First-principles data

DFT-PBEsol run on SrCu7O12 (Im-3), F substituting for O, 1 in 24 finished: D(E) averaged from about 0.4 eV below to about 0.4 eV above EF = 0.537 states/eV per atom
r2SCAN+rVV10 run on Co5Pd3 (R3m, rhombohedral), (11-20) surface plane, 5.2 Å film finished: D(E) averaged from about 0.2 eV below to about 0.2 eV above EF = 0.722 states/eV per atom, DOS spin polarization near EF = -53.93 %, maximum site-projected spin moment = 2.247 Bohr magnetons